According to DFT-r2SCAN, BBe13Fe2 in R-3m has a K_0 of 149 GPa.